DFT results

PET-MAD-S 1.6+D3(BJ) (machine-learned potential) run on FrKNaSb in P-3m1, no. 164, on the lattice of FrRbNaSb finished: G_VRH = 8.99 GPa, Hill Young's modulus E_H = 20.67 GPa, elastic constant C11 = 24.91 GPa, elastic constant C12 = 5.56 GPa, elastic constant C13 = 4.13 GPa, elastic constant C33 = 14.36 GPa
GGA-PBEsol run on FeSi2Ti2 in P4/mbm, no. 127, on the lattice of FeTi2Ge2 finished: magnetization M = 0.2 μB per atom
PET-MAD-S 1.6 (machine-learned potential) run on In2Te in Fmm2, no. 42, +3.6% shear strain between [100] and [010] finished: strain-induced change in total energy = 2.933 meV per atom, σ_shear = 0.796 GPa
rVV10 run on MoNbSe8Ti2 in Cm, no. 8 finished: calculated E_g = 0.0 eV
GGA-PBEsol run on LuO4Ta in Cmc21, no. 36, +3% uniaxial strain along [001] finished: hole conductivity effective mass (directional harmonic mean) = 1.996 mₑ, strain-induced change in total energy = 7.207 meV per atom, uniaxial stress (+ tensile, − compressive) = 6.114 GPa
r²SCAN run on Ga2NiRh3 in P-3m1, no. 164 finished: cell volume per atom = 13 Å3/atom
r²SCAN-L run on Fe in Fm-3m, no. 225, +1.2% shear strain between [001] and [110] finished: DOS within ~0.2 eV of E_F = 1.161 states/eV per atom, avg. Fermi velocity v_F = 4.200 10⁵ m/s, spin polarisation near the Fermi level = 19.43 %, largest on-site spin moment = 1.018 μB, strain-induced change in total energy = 13.11 meV per atom, σ_shear = 2.777 GPa [experimental value: unstrained Fe (γ (fcc)): ordered moment 0.7 μB (for Fe, precipitates in fcc copper, 1.5-4.6 K, neutron diffraction)]
MGGAC run on Al4CO4 in Cmc21, no. 36, +6.75% shear strain between [010] and [100] finished: E_onset (α = 10 μm⁻¹) = 5.904 eV, reflectance R at λ = 589 nm = 7.534 %, n at 589 nm = 1.757, absorption index k at 589 nm = 0.000, n at 193 nm = 2.200, absorption index k at 193 nm = 0.259 [experimental value: unstrained Al4CO4 (orthorhombic): refractive index 2.01 (at 589 nm, greatest principal value)]
r²SCAN run on KNp2Te6 in Immm, no. 71 finished: E_f = -1.1 eV atom⁻¹
GLLB-SC run on Ba2O6SnTi in P4/mmm, no. 123, +1.5% uniaxial strain along [001] finished: calculated smallest valence-to-conduction band gap at the same k-point = 3.958 eV
r²SCAN+rVV10 run on CuV in Pm-3m, no. 221 finished: cell volume per atom = 13 Å3/atom
SG4 run on rock-salt GaN in Fm-3m finished: calculated smallest valence-to-conduction band gap at the same k-point = 2.799 eV [experimental value: GaN (wurtzite, P63mc): band gap 3.5 eV (300 K)]
BEEF-vdW run on PbSSeZn in P63mc, no. 186 (remark: doubtful) finished: hole conductivity effective mass (directional harmonic mean) = 0.692 mₑ
HSE run on CoCuSe4Sn in Imma, no. 74 finished: calculated smallest valence-to-conduction band gap at the same k-point = 0.637 eV
r²SCAN run on ClF5K3Rh in Cm, no. 8 finished: E_f = -2.4 eV atom⁻¹
HSE12 run on Ag3AuIn8 in I4/m (remark: doubtful) finished: DOS within ~0.4 eV of E_F = 0.297 states/eV per atom